First-principles data

compound & space group & functional & mean atomic volume [Å3/atom] \\
\hline
Ga6PAs5 & C222, #21 & PET-OMAD-S (machine-learned potential) & 22.2 \\